{"compound": "Mg₃Ir₂PdIn₃", "system": "(10-10)-oriented slab, ca. 13 Å thick, in the ordered crystal's own setting, outermost In sites occupied by Hg", "method": "PBEsol", "calculated bandgap energy [eV]": 0.0}
{"compound": "V₄Se₇S", "space_group": "No. 156", "method": "HSE06+D3(BJ)", "calculated bandgap energy [eV]": 0.0}